DFT results

## La4MgPd in F-43m
r2SCAN meta-GGA results
mean Bader charge (La): 0.65 e
mean Bader charge (Mg): -0.68 e
mean Bader charge (Pd): -1.91 e